Computed values

| compound | symmetry | case | functional | remark | defect concentration at which κ_latt(300 K) is 10% below its defect-free value [cm⁻³] | defect concentration at which κ_latt(300 K) is 50% below its defect-free value [cm⁻³] |
|---|---|---|---|---|---|---|
| BN | F-43m | Cu on B's site, charge -1, 1 unpaired electron, no free-carrier scattering | HSE06 (partly with r²SCAN force constants) + T-matrix and Boltzmann transport | the same calculation in r2SCAN missed its lab check on dopants that give free carriers; the defect's scattering is probably a little low; leaves out scattering by the defect's spin or reorientation; rough, as its electronic state depends on the k-points; the force constants are rough | 1.8e+18 | 2.9e+19 |